{"compound": "CoGa2Se4", "space_group": "I-42m", "system": "-1.5% biaxial strain in the (001) plane", "method": "HSE06 hybrid DFT", "computed band gap [eV]": 2.34}